* ZrTa₂C₃ (#10): PET-OMAD-S (machine-learned potential) relative energy E_rel (reference: P21/m ordering) 15.81 meV/atom
* ordered HfSe₁.₅Te₀.₅ (#8), Cm configuration: LDA (remark: doubtful: it includes the strain energy of another functional's geometry) relative energy E_rel (reference: P21/m ordering) -1.698 meV/atom
* ordered InSe₀.₅S₀.₅ (#2): PBE+D3 (remark: doubtful: it includes the strain energy of another functional's geometry) relative energy E_rel (reference: P21/m ordering) -0.891 meV/atom
* Pt2SSe3 (Pm): LDA (remark: doubtful: it includes the strain energy of another functional's geometry) relative energy E_rel (reference: P21/m ordering) 0.900 meV/atom